- CoRh₂Sb (I4/mmm), (100) slab, 7.9 Å film: DFT-LDA (remark: doubtful: it includes the strain energy of another functional's geometry) E_surf 2.21 J/m²
- CoPt3 (P4/mmm), (110) surface, 7.7 Å film: MS-PBEl (remark: doubtful) density of states within about 0.2 eV of the Fermi energy 0.944 states/eV per atom
- pyrochlore V₂Y₂O₇, Zn dopant on a vanadium site, 1 in 8: r2SCAN meta-GGA lattice parameter a 10.01 angstrom, average distance from the dopant site to its 6 nearest neighbors 2.052 angstrom, relative change in volume per atom 0.296 %
- ordered CuIn₀.₅Al₀.₅SSe (C2), neutral vacancy on the Cu sublattice (site 1 of 2), 32-atom cell, from the pure elements: r2SCAN meta-GGA ΔE_f 0.65 eV